First-principles data

Q: What does r2SCAN with HSE06 band edges give for a substitutional oxygen impurity at the fluorine site in cubic KY3F10 (32f (0.39, 0.39, 0.39), growth conditions giving the lowest defect formation energy)?
A: The formation energy with Fermi level in mid gap is 0.86 eV.